GFN1-xTB (tight binding) predicts that trigonal Ga3PAs2 (P-3m1) has a V/N of 19.2 Å³ per atom. PBEsol gives ZrCoNi2Al4 (P4/mmm) (on the lattice of TiCoNi2Al4) a mean density of states in a window of roughly ±0.2 eV centred on EF of 0.481 states/eV per atom. HSE06 predicts that chalcopyrite-type zinc germanium diphosphide has a lattice constant a of 5.471 Å, a c lattice constant of 10.74 Å, a theoretical density of 4.133 g/cm³, a mean distance to the closest neighbouring atom of 2.342 Å, a shortest Ge nearest-neighbour distance of 2.330 Å and a maximum distance from Ge to its first-shell neighbors of 2.330 Å. Measurements on it find a = 5.46, c = 10.76 Å (chalcopyrite) and a density of 4.17 g/cm³ (chalcopyrite). WC predicts that CaHF (P4/nmm) has a threshold energy for strong absorption (10 per micrometer) of 4.120 eV, a spectral reflectance at 589 nm of 8.518 %, an index of refraction at 589 nm of 1.824, a 589 nm extinction coefficient of 0.000, an index of refraction at 193 nm of 1.438 and a 193 nm extinction coefficient of 0.779. r2SCAN+D3(BJ) predicts that monoclinic C4H12CuN2O6 (C2/c) has a lowest zone-centre optic mode frequency (negative when imaginary) of 48.22 1/cm. r²SCAN gives Mo2CrTiN4 (P-3m1) an elastic constant C33 of 758.5 GPa, an elastic constant C44 of 223.7 GPa, a Poisson's ratio νH in the Hill approximation of 0.236, a longitudinal wave velocity of the polycrystalline aggregate of 9.134 km s⁻¹, a polycrystalline shear wave velocity of 5.366 km s⁻¹ and an elastic Debye temperature θD of 837.6 K. r²SCAN predicts that tetragonal LaPtPdIn2 (P4/nmm) (remark: doubtful) has a mean density of states in a window of roughly ±0.2 eV centred on EF of 0.652 states/eV per atom. r2SCAN+rVV10 predicts that monoclinic mercuric cyanamide (HgCN2) (P21/c) has a shortest Hg nearest-neighbour distance of 2.106 Å and a maximum distance from Hg to its first-shell neighbors of 2.114 Å. rVV10 gives monoclinic Hf2S3Se (Cm) a V/N of 28.6 Å³ per atom. r²SCAN predicts that orthorhombic Ga3P2As (Immm) has a mean density of states in a window of roughly ±0.2 eV centred on EF of 0.495 states/eV per atom. WC gives triclinic C20F14N4 (P-1) (pressurized to 3 GPa) (remark: doubtful) an effective mass of electrons of 4.89 m₀. r²SCAN predicts that LaZnAlGaPb (P4mm) (on the lattice of LaZnAlGaGe) has a mean density of states in a window of roughly ±0.4 eV centred on EF of 0.417 states/eV per atom.